Computed values

Q: What does SevenNet-l3i5 (machine-learned potential) give for ZnAgCu [P3m1]?
A: The single-crystal elastic constant C44 is 23.04 GPa, the isotropic Poisson ratio (VRH) is 0.399, the isotropic aggregate VP is 4.090 km/s, the shear sound speed (polycrystalline) is 1.675 km/s and the ΘD (elastic) is 228.6 K.